{"formula": "orthorhombic NaCaClBr2(100) surface", "sg": "Cmcm, no. 63", "case": "film 8.2 angstroms in thickness", "xc": "PBEsol", "surface energy σ [J m-2]": 0.36}
{"formula": "SrMgAg", "sg": "P4/nmm", "case": "(100) surface, 9.1 Å film", "xc": "HSE06", "remark": "doubtful: it includes the strain energy of another functional's geometry", "surface energy σ [J m-2]": 0.57}
{"formula": "hexagonal Mg2Ga(0001) surface", "sg": "P63/mmc, no. 194", "case": "film 21.6 angstroms in thickness", "xc": "HSE06", "remark": "doubtful: it includes the strain energy of another functional's geometry", "surface energy σ [J m-2]": 0.57}
{"formula": "NbRuGe", "sg": "P-6m2", "case": "(11-20) surface, 8.5 Å film", "xc": "r²SCAN", "surface energy σ [J m-2]": 2.38}
{"formula": "orthorhombic VPtB(100) surface", "sg": "Cmcm, no. 63", "case": "film 9.3 angstroms in thickness", "xc": "SevenNet-0 (machine-learned potential)", "surface energy σ [J m-2]": 2.46}
{"formula": "tetragonal LaPd5Ag2(100) surface", "sg": "I4/mmm, no. 139", "case": "film 8.3 angstroms in thickness", "xc": "AM05", "remark": "doubtful: it includes the strain energy of another functional's geometry", "surface energy σ [J m-2]": 1.40}
{"formula": "orthorhombic Ti3IrO(110) surface", "sg": "Cmcm, no. 63", "case": "film 8.6 angstroms in thickness", "xc": "r²SCAN", "remark": "doubtful: the cells may differ in a second way, such as a distortion that only some of them made, so their differences needn't come from the stated change", "surface energy σ [J m-2]": 2.19}
{"formula": "orthorhombic silver indium ditelluride(010) surface", "sg": "Pna21, no. 33", "case": "film 9.1 angstroms in thickness", "xc": "r2SCAN+D3(BJ)-ATM", "surface energy σ [J m-2]": 0.34}
{"formula": "wurtzite CdTe", "sg": "P63mc", "case": "(10-10) surface, 4.0 Å film", "xc": "LDA", "remark": "doubtful: it includes the strain energy of another functional's geometry", "surface energy σ [J m-2]": 0.28}
{"formula": "monoclinic Au3Sn2Ge2(001) surface", "sg": "C2/m, no. 12", "case": "film 18.7 angstroms in thickness", "xc": "HSE06", "remark": "doubtful: it includes the strain energy of another functional's geometry", "surface energy σ [J m-2]": 0.81}
{"formula": "orthorhombic WMoGeSi3(010) surface", "sg": "Cmcm, no. 63", "case": "film 7.9 angstroms in thickness", "xc": "GAM", "remark": "doubtful: it includes the strain energy of another functional's geometry", "surface energy σ [J m-2]": 2.92}
{"formula": "rhombohedral Eu2PBr(11-20) surface", "sg": "R-3m, no. 166", "case": "film 8.4 angstroms in thickness", "xc": "PBEsol", "surface energy σ [J m-2]": 0.87}